At the TASK level, an O vacancy with added 2 H near the interface of amorphous Al2O3 on amorphous InGaZn4O7 (6.4 Å into the amorphous InGaZn4O7 from interface 1) (remark: one site in one model; a metastable level in HSE06; the glass itself may hold the carrier; the passivant doesn't stay bonded at the defect; a nearby site is lower; a lower state of another sort isn't counted; includes a wider rearrangement of the stack; the same calculation in HSE06 missed its lab check) shows a (+3/+2) charge transition level above the VBM of amorphous InGaZn$_4$O$_7$ of 0.48 eV.
At the hybrid DFT (HSE06) level, an O vacancy with added S near the interface of amorphous HfO2 on amorphous InGaZn4O7 (0.2 Å into the amorphous HfO2 from interface 1) (remark: one site in one model; a metastable level; includes a wider rearrangement of the stack; this method missed its lab check) shows a (+3/+2) charge transition level above the VBM of amorphous InGaZn$_4$O$_7$ of 1.77 eV and a (+1/0) charge transition level above the VBM of amorphous InGaZn$_4$O$_7$ of 1.43 eV.